body-centered cubic elemental sodium (pressurized to 4 GPa) was studied in PET-OMAD-S (machine-learned potential), where its K_0 equals 20 GPa. Experiment gives Na (bcc, Im-3m) at ambient pressure a bulk modulus of 6.4 GPa.
CdGeN2 [R-3m] was studied in LDA, where its K_0 equals 204 GPa.
L12 YPt3 [Pm-3m] was studied in r2SCAN, where its K_0 equals 186 GPa.
MgCdSe2 [P3m1] was studied in PBEsol, where its K_0 equals 50 GPa.
Within PBEsol, YAu2 [I4/mmm] is found to have a K_0 of 115 GPa.
AuCu3-type YIn3 was studied in r2SCAN, where its K_0 equals 60 GPa.
Within PBEsol, half-Heusler NbFeBi is found to have a K_0 of 164 GPa.
zinc-blende SiGe [F-43m] was studied in PBEsol, where its K_0 equals 81 GPa.
Within PBEsol, Nb7Au [Im-3m] is found to have a K_0 of 195 GPa.
Within PET-OMAD-S (machine-learned potential), HfAu2In [Fm-3m] is found to have a K_0 of 138 GPa.
Within PBEsol, Ti2Sn [P6_3/mmc] is found to have a K_0 of 125 GPa.
CaGaSiH [P3m1] (-3% (0001) biaxial strain) was studied in PBEsol, where its K_0 equals 72 GPa.
Within PBEsol, In (indium metal) [I4/mmm] is found to have a K_0 of 45 GPa. When In (I4/mmm) is measured, the bulk modulus is 39.6 GPa (isothermal).
WMoN2 [Pmm2] was studied in PET-OMat-S (machine-learned potential), where its K_0 equals 353 GPa.
ScInN2 [P3m1] (+2.4% (0001) biaxial strain) was studied in PBEsol, where its K_0 equals 103 GPa.
HfNiGe [F-43m] was studied in SCAN, where its K_0 equals 165 GPa.
fluorite-type gold dialuminide was studied in PBEsol, where its K_0 equals 115 GPa.
Within PBEsol, K4Li4Te3S [I4mm] is found to have a K_0 of 21 GPa.
Within PBEsol, Ga2YN3 [I-4m2] is found to have a K_0 of 153 GPa.
Ti2HfC2N [I4mm] was studied in r2SCAN, where its K_0 equals 260 GPa.
Within PBEsol, LiCu2Zn [Fm-3m] is found to have a K_0 of 97 GPa.
Al3As2Sb [I-4m2] was studied in LDA, where its K_0 equals 68 GPa.
Within PBEsol, AgCuAl2 [P3m1] is found to have a K_0 of 108 GPa.
Ca3NTl [Pm-3m] was studied in PBEsol, where its K_0 equals 53 GPa.